DFT results

According to HSE, monoclinic CdAu2GeS3Se (Cm) has an average distance from the Au site to its 4 nearest neighbors of 2.697 Å.